DFT results

Q: What does DFT-PBEsol give for interstitial C at the 1/2⟨111⟩ edge dislocation in cubic Ta (space group Im-3m, no. 229) (b = 1/2⟨111⟩, line direction ⟨112⟩, slip plane (110), defect spacing of 8.0 Å along the line) (remark: the same calculation in r2SCAN missed its lab check)?
A: The defect–dislocation binding energy, positive for attraction is 0.53 eV.

Q: What does harmonic transition-state theory on RPBE//rev-vdW-DF2 give for BHCl2* → BCl2* + H* on Rh(111)?
A: The log10(k_f/s⁻¹) at 200 °C is 13.0, the log10(k_f/s⁻¹) at 300 °C is 13.1, the log10(k_f/s⁻¹) at 400 °C is 13.1, the log10 of the site-normalized backward rate constant in s⁻¹ at unit coverages, 300 °C is 10.3 and the common logarithm of the reaction probability per molecule striking the surface from the gas at 300 °C is 0.0.

Task: estimate the transition-state theory on optB88-vdW//r2SCAN+rVV10 result for the reaction [CH3O]* + Ru(EtCp)2 → EtCp* + [CH3O]Ru(EtCp) (Ru(EtCp)2 = bis(ethylcyclopentadienyl)ruthenium) at a full inhibitor layer of trimethoxy(phenyl)silane (bound by SiPh(OMe)3 → SiC8H11O2* + CH3O*; 1.1 per nm²) on bare TiN(100) (1.78 nm² cell, gas at 10 Pa) (remark: not checked against measurements; no saddle was found; the products lie above the transition state; with estimated vibrations).
Answer: log10 of the reaction probability at 250 °C -33.0

Task: estimate the DFT-HSE06 result for an O vacancy near the interface of SiO2 on the polar faces of 4H-SiC (0.7 Å into the amorphous SiO2 from interface 2, the C face, (000-1), of 4H-SiC against SiO2, at a site bonded to 1 C + 1 Si, Fermi level at the VBM of 4H-SiC, against O2 molecules) (remark: one site in one model; not checked against measurements).
Answer: formation energy, charge state +1 3.84 eV, formation energy, charge state 0 3.18 eV and formation energy, charge state -1 7.16 eV

Q: What does HSE06 (partly with r2SCAN force constants) + T-matrix and Boltzmann transport give for H_i in zinc blende Ge0.5Si0.5 (ordered approximant, net defect charge +1 e, 1×10²⁶ defects/m³, e-ph scattering omitted) (remark: the same calculation in r2SCAN missed its lab check on dopants that give free carriers; the real, disordered material conducts heat much less well; rough, as an atom is too loosely held to be harmonic)?
A: The lattice thermal conductivity reduction at 300 K is 35 % and the thermal resistivity increment ΔW (300 K) is 4.1 m K/kW.

Task: estimate the HSE06 (partly with r2SCAN force constants) + T-matrix and Boltzmann transport result for Sn_P in zinc blende GaP (space group F-43m, no. 216) (q = -1, without phonon-carrier scattering) (remark: the same calculation in r2SCAN missed its lab check on dopants that give free carriers; the defect's scattering is probably a little low).
Answer: number density of defects degrading the 300 K lattice thermal conductivity by 10% 1.4e+18 cm^-3 and number density of defects degrading the 300 K lattice thermal conductivity by 50% 3.3e+19 cm^-3

Task: estimate the binary-encounter-Bethe (BEB) theory on Hartree-Fock orbitals with an ωB97M-V threshold result for gaseous CF3Cl (name: chlorotrifluoromethane) (remark: not checked against measurements).
Answer: incident electron energy at maximum ionization cross section 104 eV

Q: What does r2SCAN+rVV10//rev-vdW-DF2 give for the reaction cyclo[C(C(C)(CH2))CCHC(CH2)CHCH]* → cyclo[C(C(C)(CH2))CCC(CH2)CHCH]* + H* on Ru(10-15) (remark: the same calculation in rev-vdW-DF2 missed its lab check)?
A: The forward activation barrier from the adsorbed reactant is 0.44 eV.

Q: What does DFT-PBEsol give for a rutile cell of 8 TiO2 formula units in which zirconium replaces 6 of the titanium atoms (single stress-free SQS cell, Cm, axes as in undistorted rutile, a ≤ b) (remark: not checked against measurements)?
A: The lattice constant a is 4.801 Å, the b is 4.801 Å, the c is 3.167 Å, the cell volume per formula unit is 36.49 Å³ and the largest departure of a unit-cell angle from 90° is 0.5 deg.

Task: estimate the RPBE//rev-vdW-DF2 result for Si3H8 adsorbed on Si-terminated tetragonal WSi2(112) (remark: the same calculation in rev-vdW-DF2 missed its lab check).
Answer: E_ads (negative if bound) 0.28 eV and formation energy with SiH4(g) and H2(g) as reference states 0.48 eV

Task: estimate the r2SCAN+rVV10 result for Mo(CO)6 adsorbed on a full inhibitor layer of methanethiol (bound by MeSH + OH* → CH3S* + H2O; 4.5 per nm²) on amorphous Al2O3 with 7.2 OH/nm² (supercell area of 1.11 nm²) (remark: one patch of a glass that a learned potential made; the slab has a lower form).
Answer: d(O_ads–H_surf), shortest 2.31 Å, precursor Mo height above the top non-hydrogen atom of the undisturbed layer 1.3 Å and net Bader charge of the adsorbed molecule -0.05 e

Task: estimate the PBEsol (partly with r2SCAN force constants) + T-matrix and Boltzmann transport result for Ni_i in 4H-SiC (4H, charge q = 0, n_def = 1 × 10²⁰ cm⁻³, isotropic average) (remark: the same calculation in r2SCAN missed its lab check; from a small supercell, whose images affect the defect strongly).
Answer: lattice thermal conductivity κ_L at 200 K 297 W m-1 K-1, lattice thermal conductivity κ_L at 400 K 135 W m-1 K-1 and lattice thermal conductivity κ_L at 600 K 91.6 W m-1 K-1

Q: What does PBE0-D3(BJ) on r2SCAN+rVV10 geometries give for one triplet O2 molecule in a-SiO2 after densification (lowest-energy solute site in one amorphous cell, centred 2.47 Å from the nearest atom of the solute-free host, minimum solute–host separation r(O–O) = 2.65 Å) (remark: not checked against measurements; the glass is a bond-switching model; the search can miss sites where the gas takes an electron or reacts)?
A: The E_sol (vs. free gas, < 0 if bound) is 0.25 eV.

Q: What does r2SCAN+rVV10 give for InMe3 adsorbed on AlN(0001), with NH2 on three in four of the top Al atoms and NH3 on the rest (associative (non-dissociative) adsorption at 1.00 nm⁻²) (remark: the slab has an unscreened polarization field)?
A: The deformation energy of the surface is 0.20 eV, the deformation energy of the adsorbate is 0.20 eV, the E_int between the deformed adsorbate and surface is -1.31 eV and the non-local van der Waals contribution to the adsorption energy is -0.39 eV.

Q: What does r2SCAN with semicore states give for an O atom (bonded to 2 Ga and 1 Zn at 1.83 to 1.98 Å) (the lower in coupling of 2 such) in Ga-Zn-O in the amorphous phase (Ga:Zn at. ratio 2:1) (no defects, quench #2) (remark: such values missed their lab check; a learned potential made the glass)?
A: The ¹⁷O C_Q is 4.58 MHz.

Q: What does TASK on r2SCAN+rVV10 geometries give for a shorted capacitor of polar (Pca21) HfO2 (001) between Au(111) electrodes (8 cation planes thick, fcc Au strained to fit the film, abrupt single-domain model, polarization counted from cubic fluorite) (remark: the same calculation in r2SCAN+rVV10 missed its lab check; an electrode reconstructed; includes any change in the interface's bonding)?
A: The electron barrier change ΔΦ_n upon polarization switching (away from the electrode minus toward it) is -0.02 eV.

Q: What does ωB97M-V//r2SCAN+rVV10 give for the etch step *OH + *OH → *O + H2O(g) (H2O forming from OH and a neighbouring OH; once the site has reacted with 2 HCl) on a-HfO2 surface, no adsorbates (cell area 1.19 nm²) (remark: not checked against measurements; one patch of a glass that a learned potential made; other bonds change too; the initial surface may have a lower form)?
A: The reaction energy to the separated products, at the best site found is 1.31 eV.

Q: What does r2SCAN-D4//ωB97X-D3(BJ) give for the gas-phase dissociative electron attachment e⁻ + BClBr → BCl + Br⁻ (remark: not checked against measurements)?
A: The 0 K thermochemical threshold energy is -0.17 eV.

Q: What does r2SCAN with a full core hole give for an O atom (of a hydroxyl; neighbours In at 2.23 Å (which has 6 O), In at 2.35 Å (6 O), In at 2.41 Å (6 O); H at 0.971 Å; 0.97 Å from the defect) at interstitial H (charge +1; as a hydroxyl; nearest metals In at 2.5 Å, In at 2.6 Å, In at 2.6 Å, In at 2.9 Å and In at 3.1 Å) in a-InGaZnO (In:Ga:Zn = 10:1:1) (spectral broadening 1 eV, measured ZnO peak used as the energy calibration standard) (remark: such values missed their lab check; a learned potential made the glass)?
A: The photon energy at which the O K-edge absorption cross section first reaches 0.25 Mb is 533.20 eV, the centroid energy of the O K-edge absorption spectrum between 528 and 548 eV is 538.90 eV, the O K-edge XAS peak position (1st of 2 peaks) is 535.6 eV and the energy of the 2nd of 2 maxima in the oxygen K-edge X-ray absorption spectrum is 538.8 eV.

Q: What does DFT-r2SCAN give for a Zn atom (bonded to 4 O; 3.26 Å from the defect) at interstitial H (charge -1; as a hydroxyl; nearest metals In at 2.6 Å, Zn at 2.6 Å, In at 2.7 Å, Zn at 2.7 Å and In at 2.8 Å) in a-InGaZnO (In:Ga:Zn = 5:1:6) (remark: not checked against measurements; a learned potential made the glass; the structure isn't a minimum in HSE06; it may ionize in a larger cell; metals trap two of the electrons, and in HSE06 such forms are almost never as stable as charge +1; without the cell's charged background, about 0.2 eV higher per unit of positive charge; with the core hole its sign may differ)?
A: The initial-state ΔBE(Zn 1s) vs. the Zn mean in the defect-free film is -0.20 eV and the change in the atom's initial-state Zn 1s binding energy on introducing the defect is 0.09 eV.

Task: estimate the PBEsol + harmonic transition-state theory on rescaled r2SCAN geometries and vibrations result for migration of the S interstitial in cubic W (space group Im-3m, no. 229) (H2S/H2 atmosphere at 1 bar per gas, treated as a dilute solid solution with no compound precipitation) (remark: not checked against measurements; the barrier differs much at the rougher settings that chose the path).
Answer: base-10 logarithm of the permeability in atoms per meter per second at 100 °C -62.8, base-10 logarithm of the permeability in atoms per meter per second at 400 °C -26.3 and base-10 logarithm of the permeability in atoms per meter per second at 800 °C -9.2

Q: What does CCSD(T)//PBE0-D3(BJ) give for the gas-phase reaction SiI3N(CH3)2 → SiI3NCH3 + CH3 (remark: not checked against measurements; a structure keeps a stray imaginary mode)?
A: The 298 K enthalpy of reaction is 360.8 kJ/mol.

Task: estimate the DFT-r2SCAN result for a Ga atom (bonded to 5 O; 3.92 Å from the defect) at interstitial H (charge -1; as H on metal; nearest metals Zn at 1.7 Å, Zn at 1.8 Å, In at 3.1 Å, In at 3.4 Å and Zn at 3.7 Å) in a-InGaZnO4 (low density, 5.24 g/cc) (remark: not checked against measurements; a learned potential made the glass; the structure isn't a minimum in HSE06; usually not the lowest form at this charge; includes a lasting rearrangement of the glass; without the cell's charged background, about 0.2 eV higher per unit of positive charge; with the core hole its sign may differ).
Answer: initial-state ΔBE(Ga 1s) vs. the Ga mean in the defect-free film 0.01 eV and change in the atom's initial-state Ga 1s binding energy on introducing the defect 0.12 eV

Task: estimate the rev-vdW-DF2 result for the transfer of one hydrogen atom from adsorbed MoO(NH)Cl2 to the Mo/N-terminated β-Mo2N(001) surface to leave adsorbed MoONCl2 (remark: this method missed its lab check).
Answer: forward activation barrier from the adsorbed reactant 1.19 eV